Computed values

We ran AFQMC on tetragonal NaMgBN2 in I-4m2, #119 and found that its cohesive energy is 4.475 eV/atom.
When Na3H2F in I4/mmm is calculated with AFQMC, the cohesive energy is 2.680 eV/atom.
We ran AFQMC on CaC2-II in C2/c and found that its cohesive energy is 5.785 eV/atom.
We ran AFQMC on tetragonal potassium gallium hydride K2GaH5 in P4/mmm, #123 and found that its cohesive energy is 2.209 eV/atom.
When monoclinic PbB2SO2F2 in Cm, #8 is calculated with AFQMC, the cohesive energy is 5.343 eV/atom.
When trigonal AlPSnS in P3m1, #156 is calculated with AFQMC, the cohesive energy is 3.887 eV/atom.
When tetragonal ordered Sr0.5Ca0.5O in P4/mmm, #123 is calculated with AFQMC, the cohesive energy is 5.310 eV/atom.
When rhombohedral rubidium dichloroiodate in R-3m, #166 is calculated with AFQMC, the cohesive energy is 2.468 eV/atom.
When InHBr in Immm is calculated with AFQMC, the cohesive energy is 2.625 eV/atom.
When orthorhombic PbSi5C6 in Pmm2, #25 is calculated with AFQMC, the cohesive energy is 6.016 eV/atom.
When MgInCl3 in Pm-3m is calculated with AFQMC, the cohesive energy is 3.381 eV/atom.
When AgBeAs in P63/mmc is calculated with AFQMC, the cohesive energy is 3.075 eV/atom.
When trigonal InAl3P3As in P3m1, #156 is calculated with AFQMC, the cohesive energy is 3.977 eV/atom.
When NaNO2 in Imm2 is calculated with AFQMC, the cohesive energy is 3.777 eV/atom.
When cubic calcium cadmium oxide Ca3CdO4 in Pm-3m, #221 is calculated with AFQMC, the cohesive energy is 4.943 eV/atom.
We ran AFQMC on rhombohedral lithium magnesium nitride Li4MgN2 in R-3m, #166 and found that its cohesive energy is 2.997 eV/atom.
Experimentally, H2MgO2 (P-3m1) has a cohesive energy of 2005.9 kJ/mol (enthalpy of atomisation at 298 K). When monoclinic H2MgO2 in Cm, #8 is calculated with AFQMC, the cohesive energy is 4.272 eV/atom.
We ran AFQMC on BaCaSe2 in R-3m and found that its cohesive energy is 4.538 eV/atom.
In the lab, SiO2 (phase not stated) shows a cohesive energy of 1864.9 kJ/mol (enthalpy of atomisation at 298 K). When orthorhombic silicon(IV) oxide in Pna2_1, #33 is calculated with AFQMC, the cohesive energy is 6.459 eV/atom.
We ran AFQMC on monoclinic CuBO2 in C2/c, #15 and found that its cohesive energy is 5.491 eV/atom.
In the lab, ZnO (P63mc) shows a cohesive energy of 174 kcal/mol. We ran AFQMC on zinc-blende ZnO and found that its cohesive energy is 3.780 eV/atom.
When tetragonal magnesium tin nitride in I-42d, #122 is calculated with AFQMC, the cohesive energy is 4.168 eV/atom.
When BiSeBr in P21/m is calculated with AFQMC, the cohesive energy is 2.810 eV/atom.
When monoclinic CuBOSe in Cc, #9 is calculated with AFQMC, the cohesive energy is 4.651 eV/atom.